DFT results

formula; space group; functional; remark; E_mix (ref. NbSn2 and NbPb2, both Fddd) [meV atom⁻¹]
Nb2Sn3Pb; No. 43; optB88-vdW; doubtful: it includes the strain energy of another functional's geometry; 7.791